Computed values

r2SCAN+rVV10 predicts that Pb3P2S8 [P213, #198] has an electron effective mass of 2.20 m_0.
r2SCAN+rVV10 gives Cs2(SH)I [P21/m, #11] an electron effective mass of 0.51 m_0.
r2SCAN+U+rVV10 predicts that the thallium cadmium iron chloride TlCdFeCl5 [C2/c, #15] has an electron effective mass of 43.00 m_0.
r2SCAN+rVV10 predicts that C21H15BiO6 [R3, #146] has an electron effective mass of 4.50 m_0.
DFT-r2SCAN gives the potassium thallium niobium oxide K2TlNbO4 [Fmm2, #42] an electron effective mass of 2.30 m_0.
DFT-r2SCAN predicts that Cs2Pu(PO4)2 [P-3m1] has an electron effective mass of 24.00 m_0.
DFT-r2SCAN gives the potassium strontium lead oxide K2SrPbO4 [P2/m, #10] an electron effective mass of 0.40 m_0.
r2SCAN+U gives Cr2Si2O7 [C2/m, #12] an electron effective mass of 2.90 m_0.
DFT-r2SCAN predicts that SrAs2O6 [P63/mcm, #193] has an electron effective mass of 0.50 m_0.
DFT-r2SCAN predicts that Ba7TiN6 [Pbcn] has an electron effective mass of 1.10 m_0.
DFT-r2SCAN gives the Li-Hf-Pt-In compound LiHfPtIn [F-43m, #216] an electron effective mass of 1.20 m_0.
r2SCAN+rVV10 gives C8H22MnSi2 [P-1] an electron effective mass of 5.30 m_0.
r2SCAN+rVV10 gives C2H5K2NO5S2 [P21/c, #14] an electron effective mass of 3.20 m_0.
r2SCAN+rVV10 gives C6H3B3F9K3 [P-1, #2] an electron effective mass of 19.00 m_0.
r2SCAN+rVV10 predicts that the calcium gold bromide CaAu2Br8 [I422, #97] has an electron effective mass of 0.50 m_0.
r2SCAN+rVV10 predicts that CsSnAsBr6 [P312, #149] has an electron effective mass of 1.00 m_0.
DFT-r2SCAN gives the strontium tin sulfide SrSnS3 [Cmcm, #63] an electron effective mass of 0.20 m_0.
DFT-r2SCAN gives NaBe2(BO3)F2 [C2, #5] an electron effective mass of 0.62 m_0.
DFT-r2SCAN predicts that the strontium platinum oxide Sr3Pt2O6 [C2/c, #15] has an electron effective mass of 5.60 m_0.
DFT-r2SCAN predicts that Li2MnNpO6 [R3] has an electron effective mass of 1.90 m_0.
DFT-r2SCAN gives Na2MgSiO4 [Pna21, #33] an electron effective mass of 0.46 m_0.
r2SCAN+rVV10 predicts that the francium thallium yttrium bromide Fr2TlYBr6 [Fm-3m, #225] has an electron effective mass of 0.82 m_0.
r2SCAN+rVV10 gives the platinum selenide PtSe2 [R-3m, #166] an electron effective mass of 0.40 m_0.
DFT-r2SCAN predicts that the potassium lanthanum praseodymium oxide K2LaPrO4 [P2/m, #10] has an electron effective mass of 0.81 m_0.